At the r2SCAN level, a neutral vacant In site in alpha′-Ag3In in Pm-3m, No. 221 (In-rich) shows a formation enthalpy of 0.83 eV.
According to r2SCAN, a neutral Nb vacancy in TiNb2C2 in C2/c (site 4e at 0 0.43 0.25, Nb-rich) has a formation enthalpy of 4.41 eV.
At the r2SCAN level, a neutral N vacancy in MgCN2 in R-3m (N-rich) shows a formation enthalpy of 4.26 eV.
According to r2SCAN, a neutral vacant S site in Ag7AsS6 in P213, No. 198 (site 12b at 0.13 0.12 0.86, S-rich) has a formation enthalpy of 0.72 eV.